Calculations on AuFeV₆ (space group Pm-3) with DFT (PBEsol) yield a volume per atom of 13.0 Å³/atom.